Computed values

When the Ru-Pt compound RuPt5 (space group C2/m) is calculated with r²SCAN, the mean bond length between the Ru site and its 12 nearest neighbours is 2.740 Å.